First-principles data

We ran DFT (PBEsol) on YTa2Si2C (P4/mmm) and found that its formation energy is -0.60 eV per atom.
When Zn<sub>4</sub>Cd<sub>2</sub>Te<sub>5</sub>Se (Cm, #8) is calculated with WC (remark: doubtful: it includes the strain energy of another functional's geometry), the energy of mixing from Cd6Te5Se and Zn6Te5Se in the Cm structure is 10.49 meV/atom.
When 2H-MoTe2 (P63/mmc) (-1.5% uniaxial strain along [1-100], other dimensions held) is calculated with r2SCAN0, the calculated band gap is 1.90 eV. Experimentally, unstrained MoTe2 (2H, P63/mmc) has a band gap of 1.0 eV (bulk, indirect).
We ran rVV10 on BiAsSe<sub>3</sub> (R3m, #160) (at p = 2 GPa) and found that its lowest optical phonon at the zone centre (negative if imaginary) is 46.25 cm⁻¹.
We ran r2SCAN meta-GGA on GaAl3As2PSb (Pm) (-1% biaxial strain in the (001) plane) and found that its lowest optical phonon at the zone centre (negative if imaginary) is 57.72 cm⁻¹.
When MgLa<sub>3</sub>O (Pm-3m, #221) is calculated with SCAN (remark: doubtful), the density of states within about 0.2 eV of the Fermi level is 0.645 states/eV per atom.
When CdZn3Se4 (R3m) is calculated with DFT (PBEsol) (remark: without LO-TO splitting), the highest zone-center phonon frequency is 234 cm⁻¹.
We ran r2SCAN meta-GGA on chromium diboride (R-3m, #166) and found that its formation energy is -0.34 eV per atom. In the lab, CrB2 (P6/mmm) shows a formation enthalpy of -130 kJ/mol (298 K).
When niobium(II) oxide (R-3m, #166) (at the lattice parameters of VO) is calculated with HSE06 hybrid DFT, the calculated band gap is 0.00 eV. Experimentally, unstrained NbO (phase not stated) has a band gap of 0 eV (a metal, no gap).
When Cs<sub>2</sub>TiBr<sub>5</sub>I (I4mm, #107) ((110)-plane biaxial strain: -1%) is calculated with r2SCAN meta-GGA (remark: without LO-TO splitting), the highest zone-center phonon frequency is 255 cm⁻¹.
When CsKTe (P4<sub>2</sub>/mmc, #131) is calculated with DFT (PBEsol), the bulk modulus is 13 GPa.
We ran DFT (PBEsol) on the potassium lead hafnium telluride K₂PbHfTe₄ (P2/m) (at 1 GPa) and found that its volume is 33.0 Å³ per atom.